| compound | symmetry | system | functional | remark | result |
|---|---|---|---|---|---|
| clean (0001) surface of ruthenium | - | band of the symmetric N-H stretch of NH2 bonded to two Ru (2 modes per cell) at the reacting site after the step N2H4 → NH2* + NH2* (N2H4 dissociates at its N-N bond), 1.0 nm² per periodic cell | rev-vdW-DF2 | such values missed their lab check in r2SCAN+rVV10; the product may have lower forms | ω_harm (intensity-weighted mean) 3295 1/cm |
| vitreous La₂O₃ | - | reaction La-O + H2O → La-OH + H-O of one molecule with one La-O bond, reacting bond 2.39 Å, picked for a low product, attacked La CN(O) = 6, leaving O CN(La) = 3, angles to the bond 105°/106°, in the product | r²SCAN+rVV10 | a learned potential made the glass; other bonds change too; the molecule falls apart with no barrier; the attacked bond doesn't fully break | Bader charge on the attacked La atom 2.12 e; Bader charge q(O) of the leaving atom -1.41 e; net atomic charge of the molecule's O from Bader analysis -1.33 e; Bader charge on the transferred H atom 0.63 e |
| Mg/W co-substituted wurtzite AlN with cation-site fractions of 25% Mg and 8.33% W | - | zero stress, one Al₃₂Mg₁₂W₄N₄₈ SQS supercell, best unconstrained minimum-energy path found for switching 48 f.u. | HSE06 on r²SCAN+rVV10 geometries | not checked against measurements | barrier height for polarization switching 79.8 meV per formula unit |
| vitreous GeS₂ | - | reaction S-S + HBr → S-Br + H-S of one molecule with one S-S bond, at a representative 2.06 Å bond whose attacked S binds 1 S and 1 Ge and whose leaving S binds 1 S and 1 Ge at 102° to the bond | PBE0-D3(BJ) on r²SCAN+rVV10 geometries | the same calculation in r2SCAN+rVV10 missed its lab check on reaction energies; a learned potential made the glass | ΔEr with respect to the isolated gas molecule and the empty glass host (exothermic if < 0) 0.29 eV |
| zinc blende GaAs | F-43m | Ta-for-Ga substitution (Ta_Ga), charge 0, spin 1, about Td symmetry, nucleus: Ga with 4 As at 2.45 Å, 8.03 Å from the atom with the most spin, mean of 12 alike | DD-PBE0 on HSE06 geometries | the isotropic part lacks core polarization | ⁶⁹Ga isotropic hyperfine coupling 3.75 MHz; dipolar hyperfine coupling T(⁶⁹Ga) (A∥ = A_iso + 2T) 0.15 MHz |
| interstitial H atom close to the interface of amorphous HfO₂ with single-layer WSe₂ | - | 0.3 Å from interface 1 on the monolayer WSe₂ side, q = +1: bonded to 1 O, q = -1: bonded to 1 Hf | TASK | one site in one model; shallow levels aren't counted | energetically favored charge state across the whole bandgap of monolayer (ML) WSe₂ 1 e |
| InAlP2 | P-4m2 | B on Al's site | HSE | - | nearest-neighbour B–P distance, charge state 0 2.08 angstrom; displacement of B from the lattice site in charge state 0 0.00 angstrom |
| amorphous In-Ga mixed oxide with a molar In-to-Ga ratio of 1:2 | - | 22 non-hydroxyl O atoms (those within 4 Å of the defect) at an O vacancy holding two H (charge +2; as one H on metal and a hydroxyl; the missing O was bonded to 2 In and 1 Ga; nearest metals Ga at 1.9 Å, In at 2.3 Å, In at 2.4 Å, In at 3.4 Å and Ga at 3.5 Å) | r²SCAN | not checked against measurements; a learned potential made the glass; includes a lasting rearrangement of the glass; without the cell's charged background, about 0.2 eV higher per unit of positive charge | mean initial-state ΔEB(O 1s) relative to the same atoms with no defect 0.07 eV |
| VN | P-6m2 | Al diffusion by exchange with a vacancy, Al substituting for N together with an N vacancy as the initial state, whose lowest-energy solute-vacancy complex places Al on an V site | RPBE on r²SCAN geometries | not checked against measurements; a structure wasn't relaxed in its final electronic state; the host rearranges differently round the pair and the lone vacancy | Eb(solute–vacancy), with Eb > 0 for attraction 0.62 eV |
| interstitial O atom near the interface of a HfSiO₄ layer on Si(001) | - | 7.8 Å into the Si from interface 2, the lower (001) face of Si against HfSiO4, bonded to 2 Si at charge 0 | HSE | one site in one model | net spin moment of the cell at charge 0 0.00 Bohr magnetons; d(O–Si), shortest bond of the O atom, q = 0 1.610 angstrom; IAO partial charge on O (charge state 0) -0.92 e |
| hexagonal GaN | - | P-for-N substitution adjacent to a Mn-for-Ga substitution (P_N–Mn_Ga), charge +1, spin 3/2, about Cs symmetry, nucleus: Ga with 3 N at 1.92 to 1.93 Å and 1 P at 2.25 Å, 3.72 Å from the atom with the most spin, mean of 2 alike | HSE | - | e²qQ/h for ⁶⁹Ga 12.3 MHz; electric field gradient asymmetry parameter 0.48; net unpaired spin inside the atomic Voronoi polyhedron 0.006 electrons; local s-channel spin population (PAW-sphere projection) 0.002 electrons; atomic p spin population ρp (PAW sphere) 0.006 electrons; atomic d spin population ρd (PAW sphere) -0.001 electrons |
| a CuInP2S6-type monolayer of AgSbP2Se6 | - | relaxed from a polar start, dipole pointing down | r²SCAN+rVV10 | this method missed its lab check; it has no polar well | z of the mobile cation relative to the layer's middle -0.003 angstrom |